{"formula": "a-HfO2 slab with 6.7 surface OH per nm²", "case": "reaction Hf(NEtMe)4 → HfC12H32N4(H)* (in which the surface's O-H bond parts, with what it took from the surface in brackets; Hf(NEtMe)4 = tetrakis(ethylmethylamido)hafnium) at a full inhibitor layer of bis(dimethylamino)dimethylsilane (bound by SiMe2(NMe2)2 + H* → SiC4H12N* + C2H7N; 1.7 per nm²), less one molecule per cell,, 1.19 nm² cell", "xc": "r²SCAN+rVV10", "remark": "one patch of a glass that a learned potential made", "partial charge of the reacting O atom at the transition state from Bader analysis [e]": -1.33, "partial charge of the reacting H atom at the transition state from Bader analysis [e]": 0.57, "partial charge of the reacting Hf atom at the transition state from Bader analysis [e]": 2.39, "partial charge of the reacting N atom at the transition state from Bader analysis [e]": -1.23}
{"formula": "clean α-Al2O3(0001)", "case": "ligand transfer O* + MoF6 → O-MoF5* + F*, which hands F to a top Al atom (originally bonded to 3 O), 1.37 nm² cell", "xc": "r²SCAN+rVV10", "TS Bader partial charge on the reacting O atom [e]": -1.71, "TS Bader partial charge on the reacting Al atom [e]": 2.59, "TS Bader partial charge on the reacting Mo atom [e]": 3.10, "TS Bader partial charge on the reacting F atom [e]": -0.87}
{"formula": "a-Ta2O5 slab with 4.7 surface OH per nm²", "case": "reaction O-H* + MoO2Cl2 → O-MoO2Cl* + HCl at a full inhibitor layer of bis(dimethylamino)dimethylsilane (bound by SiMe2(NMe2)2 + H* → SiC4H12N* + C2H7N; 3.1 per nm²), less one molecule per cell,, 1.27 nm² cell", "xc": "r²SCAN+rVV10", "remark": "one patch of a glass that a learned potential made; the slab has a lower form", "partial charge of the reacting O atom at the transition state from Bader analysis [e]": -1.20, "partial charge of the reacting H atom at the transition state from Bader analysis [e]": 0.53, "partial charge of the reacting Mo atom at the transition state from Bader analysis [e]": 2.56, "partial charge of the reacting Cl atom at the transition state from Bader analysis [e]": -0.57}
{"formula": "a-SiO2 slab with 4.1 surface OH per nm²", "case": "reaction O-H* + MoCl5 → O-MoCl4* + HCl at a full inhibitor layer of 1,2,4-triazole (bound by triazole + OH* → C2H2N3* + H2O; 3.4 per nm²), 1.45 nm² cell", "xc": "r²SCAN+rVV10", "remark": "one patch of a glass that a learned potential made; the slab has a lower form", "partial charge of the reacting O atom at the transition state from Bader analysis [e]": -1.45, "partial charge of the reacting H atom at the transition state from Bader analysis [e]": 0.53, "partial charge of the reacting Mo atom at the transition state from Bader analysis [e]": 2.14, "partial charge of the reacting Cl atom at the transition state from Bader analysis [e]": -0.54}
{"formula": "β-Si3N4(0001) slab carrying 6.0 OH and 6.0 NH surface groups per nm²", "case": "reaction O-H* + HfCpCl3 → O-Hf(C5H5)Cl2* + HCl (HfCpCl3 = trichloro(cyclopentadienyl)hafnium), 1.50 nm² cell", "xc": "r²SCAN+rVV10", "remark": "the slab has a lower form", "partial charge of the reacting O atom at the transition state from Bader analysis [e]": -1.48, "partial charge of the reacting H atom at the transition state from Bader analysis [e]": 0.46, "partial charge of the reacting Hf atom at the transition state from Bader analysis [e]": 2.40, "partial charge of the reacting Cl atom at the transition state from Bader analysis [e]": -0.51}
{"formula": "hydroxylated monoclinic ZrO2(-111), with 4.5 bridging OH per nm²", "case": "reaction O-H* + HfCl4 → O-HfCl3* + HCl at a full inhibitor layer of acetylacetone (enol) (bound by Hacac + OH* → C5H7O2* + H2O; 3.0 per nm²), less one molecule per cell,, 1.33 nm² cell", "xc": "r²SCAN+rVV10", "remark": "the reference layer relaxed to a lower form", "partial charge of the reacting O atom at the transition state from Bader analysis [e]": -1.33, "partial charge of the reacting H atom at the transition state from Bader analysis [e]": 0.61, "partial charge of the reacting Hf atom at the transition state from Bader analysis [e]": 2.59, "partial charge of the reacting Cl atom at the transition state from Bader analysis [e]": -0.74}
{"formula": "bare anatase TiO2(101)", "case": "etch step *Ti + *OH + HF(g) → *Ti-F + H2O(g) (HF turning OH into H2O; once the site has reacted with 1 HF), 1.16 nm² cell", "xc": "r²SCAN+rVV10", "TS Bader partial charge on the reacting O atom [e]": -1.26, "TS Bader partial charge on the reacting F atom [e]": -0.74, "TS Bader partial charge on the reacting H atom [e]": 0.72}
{"formula": "pristine wurtzite ZnO(10-10)", "case": "reaction HfCl3* → HfCl2* + Cl* (further dissociation; following HfCl4 → HfCl3* + Cl*; the grafted Hf is bonded to three O of the surface), 1.34 nm² cell", "xc": "r²SCAN+rVV10", "QTAIM (Bader) charge of the reacting O atom at the transition state [e]": -1.28, "QTAIM (Bader) charge of the reacting Hf atom at the transition state [e]": 2.57, "QTAIM (Bader) charge of the reacting Cl atom at the transition state [e]": -0.65}